Calculated properties

Crystal; Space group; Functional; Result
Zr6CuO; P-1; r2SCAN; "ħω_p 2.70 eV; root mean square (RMS) electron velocity on the Fermi surface 2.62 ×10⁵ m/s; resistivity–mean free path product (ρλ) 19.1 ×10⁻¹⁶ Ω m²; ω_p,min 2.16 eV; highest plasma frequency ω_p in any direction 2.98 eV; ρλ product along the best axis 15.5 ×10⁻¹⁶ Ω m²"
ordered W0.25Mo0.75; Immm, orthorhombic; r2SCAN; "ħω_p 7.83 eV; root mean square (RMS) electron velocity on the Fermi surface 8.59 ×10⁵ m/s; resistivity–mean free path product (ρλ) 7.32 ×10⁻¹⁶ Ω m²; ω_p,min 7.72 eV; highest plasma frequency ω_p in any direction 7.89 eV; ρλ product along the best axis 7.23 ×10⁻¹⁶ Ω m²"
Ti6C2ON3; C2/m; r2SCAN; "ħω_p 4.10 eV; root mean square (RMS) electron velocity on the Fermi surface 4.94 ×10⁵ m/s; resistivity–mean free path product (ρλ) 15.3 ×10⁻¹⁶ Ω m²; ω_p,min 2.95 eV; highest plasma frequency ω_p in any direction 5.30 eV; ρλ product along the best axis 9.70 ×10⁻¹⁶ Ω m²"
Zn6CuPd; C2/m, monoclinic; r2SCAN; "ħω_p 7.49 eV; root mean square (RMS) electron velocity on the Fermi surface 11.5 ×10⁵ m/s; resistivity–mean free path product (ρλ) 10.3 ×10⁻¹⁶ Ω m²; ω_p,min 6.66 eV; highest plasma frequency ω_p in any direction 8.32 eV; ρλ product along the best axis 8.75 ×10⁻¹⁶ Ω m²"
GaAuLaCa; F-43m, cubic; r2SCAN; "ħω_p 4.81 eV; root mean square (RMS) electron velocity on the Fermi surface 5.66 ×10⁵ m/s; resistivity–mean free path product (ρλ) 13.4 ×10⁻¹⁶ Ω m²"
ZnFe5Ti6; Immm, orthorhombic; r2SCAN; "ħω_p 3.77 eV; root mean square (RMS) electron velocity on the Fermi surface 3.46 ×10⁵ m/s; resistivity–mean free path product (ρλ) 13.4 ×10⁻¹⁶ Ω m²; ω_p,min 3.33 eV; highest plasma frequency ω_p in any direction 4.22 eV; ρλ product along the best axis 11.4 ×10⁻¹⁶ Ω m²"
ZnNi2Sc2; Immm, orthorhombic; r2SCAN; "ħω_p 4.24 eV; root mean square (RMS) electron velocity on the Fermi surface 4.27 ×10⁵ m/s; resistivity–mean free path product (ρλ) 12.5 ×10⁻¹⁶ Ω m²; ω_p,min 2.89 eV; highest plasma frequency ω_p in any direction 5.75 eV; ρλ product along the best axis 7.56 ×10⁻¹⁶ Ω m²"
Cu8Ge3; C2/m, monoclinic; r2SCAN; "ħω_p 6.43 eV; root mean square (RMS) electron velocity on the Fermi surface 8.04 ×10⁵ m/s; resistivity–mean free path product (ρλ) 10.4 ×10⁻¹⁶ Ω m²; ω_p,min 5.54 eV; highest plasma frequency ω_p in any direction 6.97 eV; ρλ product along the best axis 8.85 ×10⁻¹⁶ Ω m²"